| compound | space group | system | theory | result |
|---|---|---|---|---|
| monoclinic TiW intermetallic | P2$_{1}$/m | (001) slab, 5.1 Å thick film | r²SCAN | electron work function 3.42 eV |
| Mg5S3Se2 | Cm | (010) surface, 6.1 Å film | HSE | calculated bandgap 3.78 eV |
| monoclinic Ge$_{3}$Si$_{2}$C | Cm | neutral carbon vacancy (V$_{C}$) (next to 1 Ge and 3 Si), 36-atom supercell, referenced to the pure elements | GGA-PBEsol | formation enthalpy -0.79 eV |
| monoclinic ordered In$_{0.5}$GaAl$_{0.5}$AsN | Cm | - | PET-OMAD-S (machine-learned potential) | longitudinal wave velocity of the polycrystalline aggregate 5.394 km s⁻¹; polycrystalline shear wave velocity 2.914 km s⁻¹; Debye characteristic temperature from elastic data 373.5 K |